Calculated properties

Al/Ru-terminated RuAl(110) with adsorbed Al(CH<sub>3</sub>)<sub>3</sub> / rev-vdW-DF2 (remark: this method missed its lab check on binding energies) / ΔG<sub>ads</sub> (harmonic approximation, 200 °C, 10 Pa) -0.44 eV / ΔG<sub>ads</sub> (harmonic approximation, 300 °C, 10 Pa) -0.15 eV / ΔG<sub>ads</sub> (harmonic approximation, 400 °C, 10 Pa) 0.13 eV
Si/Ti-terminated Ti<sub>5</sub>Si<sub>3</sub>(0001) with adsorbed CH<sub>3</sub>CH<sub>2</sub>CH<sub>3</sub> / rev-vdW-DF2 (remark: this method missed its lab check on binding energies; the program warned about an electronic state) / ΔG<sub>ads</sub> (harmonic approximation, 200 °C, 10 Pa) 0.71 eV / ΔG<sub>ads</sub> (harmonic approximation, 300 °C, 10 Pa) 0.95 eV / ΔG<sub>ads</sub> (harmonic approximation, 400 °C, 10 Pa) 1.18 eV
PH<sub>3</sub> on Si-terminated Mo<sub>5</sub>Si<sub>3</sub>(110) / RPBE//rev-vdW-DF2 (remark: the same calculation in rev-vdW-DF2 missed its lab check on binding energies) / ΔG<sub>ads</sub> (harmonic approximation, 200 °C, 10 Pa) 0.44 eV / ΔG<sub>ads</sub> (harmonic approximation, 300 °C, 10 Pa) 0.69 eV / ΔG<sub>ads</sub> (harmonic approximation, 400 °C, 10 Pa) 0.93 eV
Al(CH3CH(CH2)CH3)2(acac) adsorbed on Al/Cu-terminated η2-CuAl(001) (axes b < c < a), acac: acetylacetonate / r2SCAN+rVV10//rev-vdW-DF2 (remark: the same calculation in rev-vdW-DF2 missed its lab check on binding energies) / ΔG<sub>ads</sub> (harmonic approximation, 200 °C, 10 Pa) -0.95 eV / ΔG<sub>ads</sub> (harmonic approximation, 300 °C, 10 Pa) -0.61 eV / ΔG<sub>ads</sub> (harmonic approximation, 400 °C, 10 Pa) -0.27 eV
Ni(PF3)4 adsorbed on Ni/Si-terminated NiSi(010) (axes b < a < c) / rev-vdW-DF2 (remark: this method missed its lab check on binding energies; the surface itself rearranges) / ΔG<sub>ads</sub> (harmonic approximation, 200 °C, 10 Pa) 0.86 eV / ΔG<sub>ads</sub> (harmonic approximation, 300 °C, 10 Pa) 1.12 eV / ΔG<sub>ads</sub> (harmonic approximation, 400 °C, 10 Pa) 1.37 eV
AlF_ads on rhodium (100) / RPBE//rev-vdW-DF2 (remark: the same calculation in rev-vdW-DF2 missed its lab check on binding energies) / ΔG<sub>ads</sub> (harmonic approximation, 200 °C, 10 Pa) -2.03 eV / ΔG<sub>ads</sub> (harmonic approximation, 300 °C, 10 Pa) -1.79 eV / ΔG<sub>ads</sub> (harmonic approximation, 400 °C, 10 Pa) -1.56 eV
Zr(CH3O)(MeCp)2(CH3) adsorbed on Al-terminated D023-ZrAl3(110) / rev-vdW-DF2 (remark: this method missed its lab check on binding energies) / ΔG<sub>ads</sub> (harmonic approximation, 200 °C, 10 Pa) 0.31 eV / ΔG<sub>ads</sub> (harmonic approximation, 300 °C, 10 Pa) 0.63 eV / ΔG<sub>ads</sub> (harmonic approximation, 400 °C, 10 Pa) 0.95 eV
cyclo[CH<sub>2</sub>CH<sub>2</sub>CH<sub>2</sub>CH<sub>2</sub>CH<sub>2</sub>CH<sub>2</sub>]* on Pt(111) / rev-vdW-DF2 (remark: this method missed its lab check on binding energies) / ΔG<sub>ads</sub> (harmonic approximation, 200 °C, 10 Pa) 0.32 eV / ΔG<sub>ads</sub> (harmonic approximation, 300 °C, 10 Pa) 0.55 eV / ΔG<sub>ads</sub> (harmonic approximation, 400 °C, 10 Pa) 0.78 eV
CH<sub>3</sub>F adsorbate on Al/Cu-terminated θ-phase CuAl<sub>2</sub>(101) / r2SCAN+rVV10//rev-vdW-DF2 (remark: the same calculation in rev-vdW-DF2 missed its lab check on binding energies) / ΔG<sub>ads</sub> (harmonic approximation, 200 °C, 10 Pa) 0.74 eV / ΔG<sub>ads</sub> (harmonic approximation, 300 °C, 10 Pa) 0.93 eV / ΔG<sub>ads</sub> (harmonic approximation, 400 °C, 10 Pa) 1.11 eV
CH<sub>3</sub>CCH on Al-terminated Ni<sub>2</sub>Al<sub>3</sub>(10-11) / RPBE//rev-vdW-DF2 (remark: the same calculation in rev-vdW-DF2 missed its lab check on binding energies) / ΔG<sub>ads</sub> (harmonic approximation, 200 °C, 10 Pa) -0.56 eV / ΔG<sub>ads</sub> (harmonic approximation, 300 °C, 10 Pa) -0.28 eV / ΔG<sub>ads</sub> (harmonic approximation, 400 °C, 10 Pa) -0.01 eV
cyclo[CH(CH<sub>2</sub>CH<sub>3</sub>)CH<sub>2</sub>CH<sub>2</sub>CH<sub>2</sub>CH<sub>2</sub>](ads) on NiAl(100), Al-terminated / rev-vdW-DF2 (remark: this method missed its lab check on binding energies) / ΔG<sub>ads</sub> (harmonic approximation, 200 °C, 10 Pa) 0.66 eV / ΔG<sub>ads</sub> (harmonic approximation, 300 °C, 10 Pa) 0.90 eV / ΔG<sub>ads</sub> (harmonic approximation, 400 °C, 10 Pa) 1.15 eV
Ru(chd)(CO)3 adsorbed on Ru(10-15), chd: 1,3-cyclohexadiene / rev-vdW-DF2 (remark: this method missed its lab check on binding energies; some starts fell apart, so it may be short-lived) / ΔG<sub>ads</sub> (harmonic approximation, 200 °C, 10 Pa) -2.93 eV / ΔG<sub>ads</sub> (harmonic approximation, 300 °C, 10 Pa) -2.61 eV / ΔG<sub>ads</sub> (harmonic approximation, 400 °C, 10 Pa) -2.30 eV
Al(acac)(CH<sub>3</sub>)<sub>2</sub> on the Mo(111) surface, acac: acetylacetonate / rev-vdW-DF2 (remark: this method missed its lab check on binding energies) / ΔG<sub>ads</sub> (harmonic approximation, 200 °C, 10 Pa) -1.91 eV / ΔG<sub>ads</sub> (harmonic approximation, 300 °C, 10 Pa) -1.57 eV / ΔG<sub>ads</sub> (harmonic approximation, 400 °C, 10 Pa) -1.24 eV
MoOI2 adsorbed on Mo/Si-terminated tetragonal MoSi2(110) / rev-vdW-DF2 (remark: this method missed its lab check on binding energies) / ΔG<sub>ads</sub> (harmonic approximation, 200 °C, 10 Pa) -3.70 eV / ΔG<sub>ads</sub> (harmonic approximation, 300 °C, 10 Pa) -3.38 eV / ΔG<sub>ads</sub> (harmonic approximation, 400 °C, 10 Pa) -3.07 eV
Al(N,N'-dimethylacetamidinate)(CH<sub>3</sub>)<sub>2</sub> fragment on Al/Co-terminated CoAl(110), Me-amd: N,N'-dimethylacetamidinate / r2SCAN+rVV10//rev-vdW-DF2 (remark: the same calculation in rev-vdW-DF2 missed its lab check on binding energies; a bond is so stretched that an adsorbate may be little more than its pieces; the slab's lower magnetic state isn't used) / ΔG<sub>ads</sub> (harmonic approximation, 400 °C, 10 Pa) -0.15 eV
Ir(EtCp)(chd) adsorbed on Ir(100), chd: 1,3-cyclohexadiene / optB88-vdW//rev-vdW-DF2 (remark: the same calculation in rev-vdW-DF2 missed its lab check on binding energies; an adsorbed state has a lower form, perhaps behind a barrier) / ΔG<sub>ads</sub> (harmonic approximation, 200 °C, 10 Pa) -0.33 eV / ΔG<sub>ads</sub> (harmonic approximation, 300 °C, 10 Pa) -0.05 eV / ΔG<sub>ads</sub> (harmonic approximation, 400 °C, 10 Pa) 0.23 eV